Simulation summary

crystal & symmetry & functional & bulk modulus [GPa] \\
\hline
NbAl31Bi16Sb16 & C2, no. 5 & r2SCAN+rVV10 & 52 \\
BaAl4 & I4/mmm, no. 139 & r2SCAN & 54 \\
Ga7Sn8RuF40 & P-1, no. 2 & r2SCAN & 26 \\
Mn16O3SF24 & I-42m, no. 121 & r2SCAN+U & 101 \\